Simulation summary

- FeCr3Te6 (P-31c): r²SCAN magnetization M 1.23 μB/atom
- SrTe (P4/nmm): r2SCAN+rVV10 magnetization M 0.00 μB/atom